Calculated properties

Q: What does HSE06 give for Ge on Si's site with added H near the interface of nitrided SiO2 on the polar faces of 4H-SiC (d = 3.2 Å into 4H-SiC, interface 1, 4H-SiC (0001) (Si face)/nitrided SiO2) (remark: one site in one model; shallow levels aren't counted)?
A: The stable charge with the Fermi level at the VBM of 4H-SiC is 1 e and the stable charge with the Fermi level at the CBM of 4H-SiC is -1 e.

Task: estimate the HSE06 on r2SCAN+rVV10 geometries result for polar orthorhombic HfO2 (space group Pca2_1) with 6.25% of the cations replaced by Y and 6.25% by Nb ((001) thin film, in-plane biaxial strain -2%, one Hf28Y2Nb2O64 quasirandom supercell, homogeneous ferroelectric switching along the Pbcm path in which O²⁻ penetrates the cation planes) (remark: not checked against measurements).
Answer: switching barrier 158.1 meV per formula unit

Q: What does PBE0-D3(BJ)//ωB97X-D3(BJ) give for the electron-induced heterolysis Mn(CF3)(CO)4 → Mn(CO)4⁺ + CF3⁻ in the gas phase (remark: not checked against measurements; a ground state's spin is unsure)?
A: The thermochemical threshold energy at 0 K is 8.02 eV.

Task: estimate the rev-vdW-DF2 result for a cluster of 2 Pd atoms on the bare GaAs(110) surface (most stable structure located, not reacted with the substrate) (remark: the same calculation in r2SCAN+rVV10 missed its lab check; an atom lies within the surface).
Answer: binding energy per atom against isolated adatoms (positive if bound) -0.11 eV, energy to detach one atom as an isolated adatom -0.22 eV, energy per atom relative to the bulk metal 0.55 eV and binding energy per atom against free atoms (positive if bound) 3.47 eV

Q: What does r2SCAN give for one boron atom introduced into the amorphous TiN structure (in one cell, at the highest saddle of the easiest endless path, with nearby atoms N 1.43, Ti 2.33, Ti 2.36, Ti 2.38, Ti 2.38, Ti 2.76, Ti 2.84 Å away) (remark: a learned potential made the glass)?
A: The Bader charge of B is 0.46 e, the rough partial volume of B is 4.0 Å³ and the largest displacement of a host atom (one of Ti) is 0.39 Å.

Q: What does rev-vdW-DF2//r2SCAN+rVV10 give for the reaction H(surface) + 1/2 F2(g) → F(surface) + 1/2 H2(g) on H-terminated Ge(100)-(2×1), one H per dimer atom, after substituting F for 4.7 H per nm² (cell area 1.28 nm²) (remark: r2SCAN+rVV10 missed its lab check on metals)?
A: The mean reaction energy (from zero up to this coverage) is -3.03 eV.

Q: What does r2SCAN give for an O atom (bonded to 3 In; to 3 In and 1 Zn without the defect; 2.75 Å from the defect) at an O vacancy holding one H (charge -1; as H on metal; the missing O was bonded to 3 In; nearest metals In at 1.7 Å, In at 2.3 Å, In at 2.5 Å, In at 3.0 Å and In at 3.0 Å) in amorphous In-Zn oxide (In:Zn = 2:1) (remark: such values missed their lab check; a learned potential made the glass; the structure isn't a minimum in HSE06; it may ionize in a larger cell; metals trap two of the electrons, and in HSE06 such forms are almost never as stable as charge +1)?
A: The quadrupole coupling C_Q of ¹⁷O is 4.08 MHz and the field-gradient asymmetry η is 0.69.

Task: estimate the r2SCAN result for molybdenum diffusion along the Σ5 (310)[001] symmetric tilt grain boundary in fcc rhodium (remark: this method missed its lab check).
Answer: segregation energy from its most stable site in bulk Rh (negative if bound) -0.20 eV

Task: estimate the PBEsol result for AlN [F-43m] (under (111)[-1-12] shear, all other stress components relaxed).
Answer: true shear stress (at 1.4% shear strain) 1.20 GPa, true shear stress (at 3.5% shear strain) 3.16 GPa, true shear stress (at 7% shear strain) 6.84 GPa, true shear stress (at 10.5% shear strain) 11.0 GPa, true shear stress (at 14% shear strain) 15.4 GPa and true shear stress (at 17.5% shear strain) 19.9 GPa

Task: estimate the ωB97M-V/SMD//B3LYP-D4 with no outer waters result for the aqueous conversion of [Pt(CH2N5)(OH)(H2O)2] (square planar, singlet, ligand bound by 1 ring N) to [Pt(CH3N5)(OH)2(H2O)] (square planar, singlet, ligand bound by 1 ring N, protonated at ring N) (balanced by liquid water; ligand, in any protonation state: 5-aminotetrazolate) (remark: not checked against measurements).
Answer: standard Gibbs energy change at 25 °C 9.7 kJ/mol

Q: What does G0W0@ωB97X-D3(BJ)//ωB97X-D3(BJ) give for gaseous Pt(CO)2(SMe2) (name: dicarbonyl(dimethyl sulfide)platinum) (remark: not checked against measurements)?
A: The binding energy of occupied level 19 (counted from the highest, with levels of like energy grouped) is 23.5 eV, the binding energy of occupied level 20 (counted from the highest, with levels of like energy grouped) is 25.8 eV and the binding energy of occupied level 21 (counted from the highest, with levels of like energy grouped) is 34.1 eV.

Q: What does HSE06-D3(BJ)//r2SCAN+rVV10 with a CCSD(T) cluster correction give for the etch step (*Si)(*SiH)2SiCl + HF(g) → (*Si)(*SiH)SiClF + *SiH2 (HF breaking the Si-Si chain bond) on (110) surface of silicon with every outermost atom terminated by a single hydrogen atom (in-plane cell area of 1.25 nm²) (remark: r2SCAN+rVV10 missed its lab check on barriers)?
A: The activation barrier (from the adsorbed state) is 2.49 eV, the transition-state energy (relative to the separated reactants) is 2.31 eV and the reverse barrier is 2.04 eV.